Calculated properties

DFT-r2SCAN run on HfRh5Al4 (space group #123) finished: volume = 14.0 Å³/atom
DFT-r2SCAN run on SrLa2PtO6 (space group P21/c) finished: gap slope with pressure = 18.1 meV/GPa, calculated gap slope with log volume = -2.49 eV, calculated least direct gap slope with log volume = -2.69 eV, hydrostatic bulk modulus = 138 GPa
DFT-r2SCAN run on Hf3NiSi3 (space group C2/m) finished: calculated band gap with spin-orbit coupling = 0.00 eV
DFT-r2SCAN run on Ca3Ir4Al7 (space group #12) finished: bulk modulus = 100 GPa